Computed values

Calculations on antimony interstitial in amorphous W₃₆Si₁₄N₅₀ (relaxed from the largest voids, mean over sites) with r²SCAN (remark: not checked against measurements; a learned potential made the glass; the glass settled further at some sites) yield an insertion energy relative to bulk Sb of 1.35 eV.
With r²SCAN, we obtain for the Be–H complex (Be_Al–Hᵢ) in aluminum nitride (net spin 1 μB at charge -1 and 0 μB at charge -2) (remark: one charge is never the lowest (negative U); the pair isn't bound at some charges; such barriers missed their lab check, and real ones can be far lower) a classical barrier for electron capture at charge state -1 (configuration-coordinate diagram) of 0.14 eV, a Marcus-theory energy barrier to electron capture, initial charge -1 of 0.27 eV and a Marcus-theory energy barrier to hole capture, initial charge -2 of 0.24 eV.